{"formula": "O₃SnZr", "sg": "P4mm", "xc": "RPBE", "V/N [Å^3/atom]": 15.6}
{"formula": "BiSb₇", "sg": "R3m", "xc": "MACE-MPA-0 (machine-learned potential)", "V/N [Å^3/atom]": 33.0}
{"formula": "ordered AlTe₀.₂₅Se₀.₂₅S₀.₅", "sg": "P3m1", "xc": "PBE+D3(BJ)", "remark": "doubtful", "V/N [Å^3/atom]": 24.3}
{"formula": "Ba4La2Ni6O13", "sg": "Fmmm", "xc": "PBE+U", "V/N [Å^3/atom]": 15.2}